formula, space group, system, theory, remark, "mean distance from F to 2 Cd neighbours (for the defect's F, 64-site cell, one k-point) [Å]"
zinc-blende CdTe, F-43m, "F on Te's site next to a vacancy of Cd, charge +1, Cs symmetry", RPBE at r2SCAN's lattice, the structure may be metastable in r2SCAN, 2.253